Formula, Symmetry, System, Theory, Remark, Result
MgO, "Fm-3m, cubic", "O primary knock-on atom (PKA), PKA coordinated by 6 Mg, 184-atom supercell, 0 K, recoil direction [0.59 -0.85 -1], 46° from the direction to a bonded neighbor, impact parameter 0.8 Å with the Mg atom 3.5 Å ahead, single trajectory, PKA energy 35.7 eV", r2SCAN molecular dynamics, -, kinetic energy of the primary knock-on atom at 2.71 fs 33.69 eV; kinetic energy of the primary knock-on atom at 3.8 fs 31.81 eV; kinetic energy of the primary knock-on atom at 5.48 fs 28.23 eV; kinetic energy of the primary knock-on atom at 8.47 fs 22.45 eV; kinetic energy of the primary knock-on atom at 12.52 fs 17.07 eV; kinetic energy of the primary knock-on atom at 18.33 fs 6.28 eV
Si, "Fd-3m, cubic", "Si primary knock-on atom (PKA), PKA coordinated by 4 Si, 144-atom supercell, 0 K, recoil direction [0.33 0.32 1], 30° from the direction to a bonded neighbor, impact parameter 1.2 Å with the Si atom 2.0 Å ahead, single trajectory, PKA energy 24.8 eV", r2SCAN molecular dynamics, -, kinetic energy of the primary knock-on atom at 37.28 fs 6.74 eV; kinetic energy of the primary knock-on atom at 54.95 fs 0.96 eV; kinetic energy of the primary knock-on atom at 84.78 fs 0.53 eV
C, "Fd-3m, cubic", "C primary knock-on atom (PKA), PKA bonded to 4 C, 184-atom supercell, T = 0 K, recoil about 3° off [100] and 52° from the direction to a bonded neighbor, impact parameter 0.2 Å with the C atom 3.5 Å ahead, single trajectory at a PKA energy of 32.6 eV", r2SCAN molecular dynamics, -, kinetic energy of the primary knock-on atom at 2.46 fs 26.56 eV; kinetic energy of the primary knock-on atom at 3.47 fs 22.58 eV; kinetic energy of the primary knock-on atom at 5.11 fs 17.26 eV; kinetic energy of the primary knock-on atom at 7.64 fs 12.95 eV; kinetic energy of the primary knock-on atom at 10.6 fs 7.77 eV; kinetic energy of the primary knock-on atom at 16.59 fs 1.19 eV
Si₂N₂O, -, "O primary knock-on atom (PKA), sinoite-type, a > b > c, coordinated by 2 Si, 200-atom cell, T = 0 K, initial velocity along [0.31 -1 -0.4], 80° from a bond vector toward a neighbor, aimed to miss the N atom 4.1 Å ahead by 0.8 Å, one run at a recoil energy of 13.1 eV", r2SCAN molecular dynamics, -, kinetic energy of the primary knock-on atom at 27.98 fs 1.01 eV; kinetic energy of the primary knock-on atom at 42.63 fs 0.66 eV; kinetic energy of the primary knock-on atom at 63.68 fs 0.26 eV; kinetic energy of the primary knock-on atom at 95.26 fs 0.50 eV; kinetic energy of the primary knock-on atom at 140.87 fs 0.08 eV; kinetic energy of the primary knock-on atom at 211.05 fs 0.02 eV
Ge, Fd-3m, "recoiling Ge atom, bonded to 4 Ge, 144-atom cell at 0 K, kicked along [-1 -0.52 -0.09], 43° from pointing at a bonded neighbour, on a line that passes 1.2 Å from the Ge atom 3.8 Å ahead, one trajectory after a recoil of 17.2 eV", r2SCAN molecular dynamics, -, kinetic energy of the primary knock-on atom at 664.62 fs 0.06 eV; kinetic energy of the primary knock-on atom at 1002.12 fs 0.09 eV
ordered Si₀.₅Ge₀.₅, "F-43m, cubic", "Si primary knock-on atom (PKA), PKA bonded to 4 Ge, 144-atom supercell, T = 0 K, recoil about 3° off [111] and 3° from the direction to a bonded neighbor, impact parameter 0.1 Å with the Ge atom 2.4 Å ahead, single trajectory at a PKA energy of 15.7 eV", r2SCAN molecular dynamics, -, kinetic energy of the primary knock-on atom at 37.57 fs 4.10 eV; kinetic energy of the primary knock-on atom at 55.49 fs 3.18 eV; kinetic energy of the primary knock-on atom at 84.36 fs 0.86 eV; kinetic energy of the primary knock-on atom at 123.77 fs 0.52 eV; kinetic energy of the primary knock-on atom at 185.4 fs 3.15 eV; kinetic energy of the primary knock-on atom at 278.72 fs 0.28 eV
Si3N4, -, "recoiling N atom, β-Si3N4 structure, on a threefold axis, bonded to 3 Si, 182-atom cell at 0 K, kicked about 3° off the line of one of its bonds, away from that neighbour, 58° from pointing at a bonded neighbour, 92° from the c axis, on a line that passes 1.2 Å from the N atom 2.5 Å ahead, one trajectory after a recoil of 17.2 eV", r2SCAN molecular dynamics, -, kinetic energy of the primary knock-on atom at 292.62 fs 0.00 eV
Al₂O₃, -, "O primary knock-on atom (PKA), corundum structure, PKA coordinated by 4 Al, 190-atom supercell, T = 0 K, recoil direction about 3° from [11-20] and 24° from the direction to a bonded neighbor, impact parameter 0.2 Å with the O atom 4.8 Å ahead, single trajectory at a PKA energy of 42.8 eV", r2SCAN molecular dynamics, -, kinetic energy of the primary knock-on atom at 2.51 fs 37.43 eV; kinetic energy of the primary knock-on atom at 4.18 fs 25.04 eV; kinetic energy of the primary knock-on atom at 5.55 fs 17.70 eV; kinetic energy of the primary knock-on atom at 8.64 fs 17.59 eV; kinetic energy of the primary knock-on atom at 12.67 fs 13.81 eV; kinetic energy of the primary knock-on atom at 18.28 fs 9.00 eV
SiO₂, -, "Si primary knock-on atom (PKA), α-quartz structure, bonded to 4 O, 180-atom cell at 0 K, kicked about 3° off the line of one of its bonds, away from that neighbour, 66° from pointing at a bonded neighbour, 68° from the c axis, on a line that passes 1.4 Å from the Si atom 4.7 Å ahead, one trajectory after a recoil of 39.1 eV", r2SCAN molecular dynamics, -, kinetic energy of the primary knock-on atom at 3.43 fs 35.63 eV; kinetic energy of the primary knock-on atom at 4.83 fs 34.03 eV; kinetic energy of the primary knock-on atom at 7.72 fs 31.39 eV; kinetic energy of the primary knock-on atom at 10.74 fs 28.08 eV; kinetic energy of the primary knock-on atom at 16.43 fs 21.02 eV; kinetic energy of the primary knock-on atom at 25.1 fs 12.03 eV
HfO2, -, "recoiling O atom, monoclinic baddeleyite structure, axes a < b < c, β = 99°, bonded to 4 Hf, 192-atom cell at 0 K, kicked along [0.99 -1 -0.94], 71° from pointing at a bonded neighbour, on a line that passes 0.1 Å from the O atom 3.6 Å ahead, one trajectory after a recoil of 14.3 eV", r2SCAN molecular dynamics, "may be off, as a trajectory didn't conserve energy well", kinetic energy of the primary knock-on atom at 2.58 fs 13.76 eV; kinetic energy of the primary knock-on atom at 4.34 fs 13.00 eV; kinetic energy of the primary knock-on atom at 6.15 fs 12.08 eV; kinetic energy of the primary knock-on atom at 9.01 fs 10.38 eV; kinetic energy of the primary knock-on atom at 13.26 fs 7.53 eV; kinetic energy of the primary knock-on atom at 18.42 fs 4.54 eV
SiC, "P6₃mc, hexagonal", "Si primary knock-on atom (PKA), 4H polytype, PKA on one of the inequivalent sites with 4 C nearest neighbors, 192-atom supercell at 0 K, recoil along [0 1 -1 0.21], 68° from the direction to a bonded neighbor, impact parameter 1.7 Å with the Si atom 2.6 Å ahead, single trajectory at a PKA energy of 24.8 eV", r2SCAN molecular dynamics, -, kinetic energy of the primary knock-on atom at 3.45 fs 23.01 eV; kinetic energy of the primary knock-on atom at 5.18 fs 21.48 eV; kinetic energy of the primary knock-on atom at 7.87 fs 19.08 eV; kinetic energy of the primary knock-on atom at 11.68 fs 15.09 eV; kinetic energy of the primary knock-on atom at 17.04 fs 8.90 eV; kinetic energy of the primary knock-on atom at 25.5 fs 3.54 eV
GaAs, "F-43m, cubic", "As primary knock-on atom (PKA), PKA bonded to 4 Ga, 144-atom supercell, T = 0 K, recoil about 3° off [100] and 52° from the direction to a bonded neighbor, impact parameter 1.9 Å with the Ga atom 4.3 Å ahead, single trajectory at a PKA energy of 13.1 eV", r2SCAN molecular dynamics, -, kinetic energy of the primary knock-on atom at 62.1 fs 3.23 eV; kinetic energy of the primary knock-on atom at 92.14 fs 0.76 eV; kinetic energy of the primary knock-on atom at 137.14 fs 0.27 eV; kinetic energy of the primary knock-on atom at 204.64 fs 0.16 eV; kinetic energy of the primary knock-on atom at 302.14 fs 0.17 eV; kinetic energy of the primary knock-on atom at 452.14 fs 0.02 eV
AlN, P63mc, "recoiling Al atom, wurtzite structure, bonded to 4 N, 192-atom cell at 0 K, kicked about 3° off [11-20], 33° from pointing at a bonded neighbour, on a line that passes 0.2 Å from the Al atom 3.1 Å ahead, one trajectory after a recoil of 61.6 eV", r2SCAN molecular dynamics, -, kinetic energy of the primary knock-on atom at 35.64 fs 0.28 eV; kinetic energy of the primary knock-on atom at 53.53 fs 0.94 eV; kinetic energy of the primary knock-on atom at 80.51 fs 1.23 eV; kinetic energy of the primary knock-on atom at 120.18 fs 3.60 eV; kinetic energy of the primary knock-on atom at 179.93 fs 0.69 eV; kinetic energy of the primary knock-on atom at 269.91 fs 0.69 eV